Simulation summary

ordered K0.5Na0.5GaSi (P4mm) (keeping the KNaAl2Si2 lattice) was studied in PBEsol (remark: doubtful), where its D(E) averaged from about 0.2 eV below to about 0.2 eV above E_F equals 0.140 states/eV per atom.
Within PET-OMat-S (machine-learned potential), SrAu2GeS2Se2 (C2) is found to have a modulus of rigidity (Hill average) of 8.82 GPa, a Hill Young's modulus E_H of 23.28 GPa, a VRH Poisson's ratio of 0.320, a longitudinal sound speed in the polycrystalline material of 2.368 km s⁻¹, a v_t (polycrystal) of 1.219 km s⁻¹ and a Debye temperature from elastic constants of 135.2 K.
Within r2SCAN, BaCu2GeS3Se (P1) ((100) biaxial strain, ε = -1%) is found to have a unit-cell edge length a of 6.174 Å, a b-axis lattice constant of 6.202 Å, a lattice parameter c of 6.226 Å, a mass per unit volume of 4.670 g/cm^3, an average distance from each atom to its closest neighbor of 2.375 Å and a minimum first-shell coordination distance d_min of S of 2.218 Å.
BaZn2Si (R-3m) was studied in r2SCAN, where its in-plane ρλ product equals 12.87 10⁻¹⁶ Ω m² and its c-axis resistivity–mean free path product equals 15.52 10⁻¹⁶ Ω m².